Compound	Space group	Theory	Remark	Net magnetic moment [μB/atom]
RbHfF5	P212121	r2SCAN	-	0.0
tetragonal Nd2SbTe3	P4mm	r2SCAN+rVV10	4f moments left out	0.0
monoclinic Cd8Cl2Te7	Cm	r2SCAN+rVV10	-	0.0
Li2Rh3PdBi3	P63/mcm	r2SCAN+rVV10	-	0.0
hexagonal B2BaRh3	P6/mmm	PBE	-	0.0
LaB2C4	Pmma	r2SCAN	-	0.0
rhombohedral Cl2La2Si	R-3m	r2SCAN+D4	-	0.0
rhombohedral BiInSe3	R3m	HSE06+D3	-	0.0
P2-type CoNaO2	-	r2SCAN+U	-	0.0
monoclinic BrF4ISb2	Pm	r2SCAN+rVV10	-	0.0
LaAsO4	I41/a	r2SCAN	-	0.0
CsCl-type MgRh	Pm-3m	r2SCAN	-	0.0